Cu2InBSe4 (space group #82) by SG4 -> atomic volume 20.1 Å^3/atom
Al2O3 (space group #160), -1.2% equibiaxial strain in (10-10) by DFT-PBEsol -> computed band-gap energy 4.12 eV; vs measured: unstrained Al2O3 (α, R-3c): band gap 8.8 eV (direct)